Computed values

- MnAu4Ag [P4/mmm, tetragonal]: GGA-PBEsol (remark: not the ground state) DOS near E_F (about ±0.2 eV) 0.382 states/eV per atom, spin polarization near E_F -22.38 %, single-crystal elastic constant C11 139.6 GPa, single-crystal elastic constant C12 144.5 GPa, single-crystal elastic constant C13 149.1 GPa, single-crystal elastic constant C33 174.8 GPa
- (1 1 0) MgY2Sc surface [P4/mmm, tetragonal], 9.9 Å thick: optPBE-vdW DOS near E_F (about ±0.2 eV) 1.830 states/eV per atom
- VCo4Al5 [P4/mmm], (110) surface, 5.9 Å film: r²SCAN+rVV10 (remark: doubtful) DOS near E_F (about ±0.2 eV) 0.383 states/eV per atom, spin polarization near E_F 11.12 %, largest single-site spin moment (m_max) 1.891 Bohr magnetons
- (1 0 0) La3AuAg3 surface [Imm2, orthorhombic], 7.4 Å thick: HSE DOS near E_F (about ±0.2 eV) 0.650 states/eV per atom
- ScPtNiGa [P63mc]: r²SCAN DOS near E_F (about ±0.2 eV) 0.635 states/eV per atom
- (0001) WCuAl surface [P3112, trigonal], 10.6 Å thick: rMS-RPBEl DOS near E_F (about ±0.2 eV) 0.687 states/eV per atom
- TiNiCuAl [F-43m]: MVS DOS near E_F (about ±0.2 eV) 0.460 states/eV per atom, average electron speed at the Fermi level 3.115 10⁵ m/s
- (1 0 1) CoPt surface [I41/amd, tetragonal], 10.0 Å thick: GGA-PBEsol DOS near E_F (about ±0.2 eV) 1.403 states/eV per atom, spin polarization near E_F -72.13 %, largest single-site spin moment (m_max) 2.044 Bohr magnetons